Task: estimate the r²SCAN+rVV10 result for CuZrF6·4H2O (P2_1/c, monoclinic).
Answer: magnetization 0.060 T

Task: estimate the r²SCAN+rVV10 result for Na2CdBr4 (Cmmm, orthorhombic).
Answer: volume per atom 28 A^3/atom